At the RPBE on rescaled r2SCAN geometries level, a free-standing 0.61 nm diameter [001] nanowire of PdSi in Pnma (12 atoms per repeat, as Pd6Si6) (remark: not checked against measurements) shows an excess energy over the bulk crystal (0 K) of 0.780 eV/atom and an excess energy per nominal surface area (0 K) of 1.25 J/m².